RbCu2(CN)3·H2O in P21/c / r2SCAN+rVV10 / formation energy -0.3 eV/atom
Pd4Y3As4 in Immm / r2SCAN / ε_2^inter(3 eV) 14 / ε_2^inter(5 eV) 7.7
WTiC2 in R-3m / r2SCAN / calculated band gap in the presence of spin-orbit coupling 0.00 eV
ZnCo8Y3 in R3m / r2SCAN / magnetic moment at the Zn site -0.06 μ_B
Nb3Ti2Ge3 in Cmcm / r2SCAN / Fermi-level density of states 0.73 per eV per atom
Rh3W in Pmmn / r2SCAN / 5d-projected local density of states at the Fermi level per eV per tungsten atom 0.33 / 4d-projected local density of states at the Fermi level per eV per rhodium atom 0.94
Ti2NiIr2AuAl2 in P-4m2 / r2SCAN / N(E_F) including spin-orbit coupling 0.32 per eV per atom
Ti3AgS6 in P-31c / HSE06 / calculated bandgap energy 0.0 eV